Simulation summary

According to r2SCAN on HSE06 geometries, Cl on C's site next to Ti on Si's site in 4H-SiC (P63mc) (4H polytype, charge +2, spin 1/2, on the quasi-cubic site of C and the quasi-cubic site of Si, about Cs symmetry, nucleus: Si with 4 C at 1.82 to 1.91 Å, 3.23 Å from the atom with the most spin, mean of 2 alike) (remark: the isotropic part lacks core polarization) has a ²⁹Si isotropic hyperfine coupling constant of -12.5 MHz and a ²⁹Si anisotropic HFCC A_aniso (A∥ = A_iso + 2A_aniso) of -0.93 MHz. According to PBEsol on HSE06 geometries, a Sn–Se defect pair (Sn_Si–Se_Si) in Si-I (charge +1, spin 1/2, about C3v symmetry, nucleus: Si with 4 Si at 2.35 to 2.36 Å, 3.87 Å from the atom with the most spin, mean of 3 alike) (remark: probably depends on the cell's size; the isotropic part lacks core polarization) has a ²⁹Si isotropic hyperfine coupling constant of -5.70 MHz and a ²⁹Si anisotropic HFCC A_aniso (A∥ = A_iso + 2A_aniso) of -0.52 MHz.